Calculated properties

According to DD-PBE0 on HSE06 geometries, the F_O-La_Zr complex in m-ZrO2 (charge +1, spin 1/2, on the O site with 3 Zr at a mean 2.09 Å, about C1 symmetry, nucleus: Zr with 7 O at 2.03 to 2.32 Å, 3.95 Å from the atom with the most spin) (remark: a lower, rearranged state exists) has a ⁹¹Zr quadrupole coupling constant CQ of 25.1 MHz and a spin density integrated over the atom's Voronoi cell of 0.005 electrons.

According to HSE, W on Hf's site next to a vacancy of O in HfZrO4 in Pc (polar orthorhombic phase, Hf and Zr in alternate (001) planes, charge -1, spin 1/2, on the O site with 1 Hf and 2 Zr at a mean 2.11 Å, about C1 symmetry, nucleus: Zr with 6 O at 2.02 to 2.27 Å, 3.1 Å from the atom with the most spin) (remark: not checked against measurements; this charge is never the stable one; the ground state is unsure; the sign means little, as η is near 1) has a ⁹¹Zr quadrupole coupling constant CQ of -23.7 MHz and a quadrupolar asymmetry parameter ηQ of 0.91.